Ni₂Ge/Ge(110) metal-semiconductor junction | r2SCAN with HSE06 band edges | n-type Schottky barrier height: 0.66 eV | p-type Schottky barrier height: -0.01 eV
rhombohedral Pd₂₀Te₇(101̄1)/orthorhombic NiSi(111) junction | r2SCAN+rVV10 | work of separation (WoS): 3.39 J m-2 | d_min (film–substrate): 2.32 Å | ΔΦ (Pd₂₀Te₇ relative to NiSi): 0.08 eV
monoclinic MoTe₂(001)/hexagonal SrPd₅(101̄0) junction | r2SCAN+rVV10 | work of separation (WoS): 1.48 J m-2 | d_min (film–substrate): 2.50 Å | ΔΦ (MoTe₂ relative to SrPd₅): -0.58 eV
film of cubic CdSe(100) on cubic InAs(100), lattice match 3 | r2SCAN+rVV10 with dielectric-dependent hybrid r2SCAN band edges (remark: this method missed its lab check) | electron barrier from InAs into CdSe: 0.72 eV
cubic LiI(110)/orthorhombic Pb₃O₄(100) junction | r2SCAN+rVV10 | work of separation (WoS): 0.46 J m-2 | d_min (film–substrate): 1.88 Å | dipole-induced potential shift at the interface: 0.36 eV
film of orthorhombic Cu₂HgSiS₄(010) on cubic Cs₂ZrCl₆(111) | r2SCAN+rVV10 with HSE06 band edges | hole barrier from Cu₂HgSiS₄ into Cs₂ZrCl₆: 2.02 eV | electron barrier from Cs₂ZrCl₆ into Cu₂HgSiS₄: -1.27 eV
orthorhombic YSi(111)/cubic ZnS(110) junction | r2SCAN+rVV10 | d_min (film–substrate): 2.43 Å | dipole-induced potential shift at the interface: -0.93 eV
InP/In0.5625Al0.4375As0.5P0.5 on InP(001) | HSE06+SOC | electron barrier from InP into In₀.₅₆₂₅Al₀.₄₃₇₅As₀.₅P₀.₅: 0.356 eV | hole barrier from InP into In₀.₅₆₂₅Al₀.₄₃₇₅As₀.₅P₀.₅: -0.065 eV | computed band gap of InP: 1.384 eV | computed band gap of In₀.₅₆₂₅Al₀.₄₃₇₅As₀.₅P₀.₅: 1.675 eV